DFT results

We ran BLYP on FeCo2Ni [R3m] and found that its net magnetic moment is 1.59 μB per atom.
We ran DFT-HSE06 on Cr substituting for Au in blue gold (AuIn2) (site fraction 1/8) and found that its substitution energy is 1.31 eV.
We ran HSE12 on orthorhombic Ag5Cu [Amm2, #38] and found that its density of states within about 0.2 eV of the Fermi level is 0.237 states/eV per atom.
When the (110) cubic Ta2WMn surface [Fm-3m, #225] (4.4 Å slab) is calculated with DFT-HSE06 (remark: doubtful: it includes the strain energy of another functional's geometry), the surface energy is 3.15 J/m².